Computed values

crystal, case, functional, normal kinetic energy of the In atom at 88.96 fs [eV], normal kinetic energy of the In atom at 108.15 fs [eV], normal kinetic energy of the In atom at 125.82 fs [eV], normal kinetic energy of the In atom at 146.82 fs [eV], normal kinetic energy of the In atom at 170.82 fs [eV]
bare bixbyite In2O3(111), "recoil ejection of In from the surface, kick 25° from the outward normal at a random open azimuth to the In atom, which has 5 In-O bonds to the surface and lies 0.87 Å below the highest atom, 1.78 nm² cell at 0 K, one trajectory after a recoil of 17.47 eV", r2SCAN molecular dynamics, 5.39, 4.35, 3.62, 3.04, 2.68